First-principles data

| compound | space group | case | method | Bader charge of the Ti atom (defect charge +1) [e] | Bader charge of the Ti atom (defect charge 0) [e] | Bader charge of the Ti atom (defect charge -1) [e] |
|---|---|---|---|---|---|---|
| AlGaSb₂ | #115 | gallium-site titanium, an ordered alloy | r2SCAN+rVV10 | 1.37 | 1.31 | 1.16 |